[PBEsol] F3HLa4Se2Te2 in Cm, #8: CBM effective mass = 0.28 m0
[PET-OMat-S (machine-learned potential)] BaSrI2Br2 in Pmn21: VRH shear modulus G = 9.93 GPa, Young's modulus (Voigt–Reuss–Hill average) = 26.31 GPa, highest zone-center phonon frequency of the computed cell = 122.1 1/cm, ΔE_mix vs. Pnma BaIBr and Pnma SrIBr = 5.600 meV atom⁻¹, νH = 0.325, polycrystalline P-wave velocity = 2.821 km s⁻¹